At the DFT (LDA) level, the (001) tetragonal AuNiSn surface in I4/mmm (12.5 Å thick) shows a WF of 4.6 eV.
According to DFT-PBEsol, the (11-20) AlB2-type TaB2 surface (9.3 Å thick) has a mean NN distance of 1.978 angstrom, a slab thickness between the outermost nuclei of 7.739 angstrom and a minimum nearest-neighbour distance of 1.745 angstrom.
According to TPSS, neutral In on the Al site in trigonal InGa2Al3P6 in P31m (36-atom host supercell, chemical potentials taken from the elemental phases) (remark: doubtful: it includes the strain energy of another functional's geometry) has an E_f of 0.9 eV.
According to PET-OMat-S (machine-learned potential), a neutral Si-site vacancy (site 3 of 5) in monoclinic ordered Si2.5Ge0.5C2 in Cm (30-atom host supercell, chemical potentials taken from the elemental phases) has an E_f of 4.6 eV.
At the optB88-vdW level, a sheet of 3R-NbS2 in R3m (2 layers) shows a WF of 6.4 eV.
According to revPBE+D3(BJ), a sheet of rhombohedral ordered In0.5Ga0.5S in R3m (number of layers: 1) has a hole effective mass (harmonic mean over directions) of 3.397 m_0.
At the DFT-PBE level, the (001) rock salt MgS surface (15.5 Å thick) (remark: doubtful: it includes the strain energy of another functional's geometry) shows a γ_surf of 0.4 J/m^2.
At the optB88-vdW level, hexagonal TaWS4 in P-6m2 shows a DOS within ~0.4 eV of E_F of 0.339 states/eV per atom.